[optB88-vdW//rev-vdW-DF2] CH3CNCH3* + O* -> CH3NCCH2* + OH* on Ru (10-11) (remark: the same calculation in rev-vdW-DF2 missed its lab check): activation barrier with respect to the separately adsorbed reactants = 1.22 eV
[r2SCAN+rVV10//rev-vdW-DF2] reaction MoH2Cp2* + O* → MoH2(cyclo[CCHCHCHCH])(Cp)* + OH* on Mo(321) (remark: the same calculation in rev-vdW-DF2 missed its lab check; a much lower path may exist): activation barrier with respect to the separately adsorbed reactants = 2.38 eV